First-principles data

With HSE06 on r2SCAN geometries, we obtain for an O atom (bonded to 2 Ga and 1 Zn; 2.44 Å from the defect) at an O vacancy holding one H (charge -1; as H on metal; the missing O was bonded to 2 In and 2 Zn; nearest metals In at 1.7 Å, Zn at 1.8 Å, In at 2.1 Å, Zn at 2.3 Å and Ga at 3.4 Å) in low-density amorphous structure of InGaZnO4 at 5.24 grams per cubic centimetre (remark: such values missed their lab check; a learned potential made the glass; it may ionize in a larger cell; metals trap two of the electrons, and in HSE06 such forms are almost never as stable as charge +1) a ¹⁷O NMR quadrupolar coupling parameter C_Q of 6.19 MHz.

Calculations on an O atom (bonded to 1 In and 3 Zn at 1.97 to 2.15 Å) in amorphous InGaZnO_x (In/Ga/Zn molar ratio 3/1/2) (quenched, defect-free, sample ID 4) with r2SCAN meta-GGA (remark: such values missed their lab check; a learned potential made the glass) yield a ¹⁷O NMR quadrupolar coupling parameter C_Q of 2.25 MHz and an asymmetry parameter η of the electric field gradient tensor of 0.35.

With LAK on r2SCAN geometries, we obtain for an O atom (bonded to 1 In and 2 Ga; 2.60 Å from the defect) at interstitial H (charge -1; as H on metal; nearest metals In at 1.7 Å, Zn at 1.9 Å, Ga at 2.3 Å, Ga at 2.9 Å and In at 3.3 Å) in amorphous InGaZnO_x (In/Ga/Zn molar ratio 1/3/2) (remark: such values missed their lab check; a learned potential made the glass; usually not the lowest form at this charge) a ¹⁷O NMR quadrupolar coupling parameter C_Q of 5.30 MHz.

Calculations on an O atom (bonded to 2 In, 1 Ga and 1 Zn at 1.92 to 2.38 Å) in amorphous InGaZnO_x (In/Ga/Zn molar ratio 1/1/2) (quenched, defect-free, sample ID 3) with r2SCAN meta-GGA (remark: such values missed their lab check; a learned potential made the glass) yield a ¹⁷O NMR quadrupolar coupling parameter C_Q of 2.15 MHz and an asymmetry parameter η of the electric field gradient tensor of 0.83.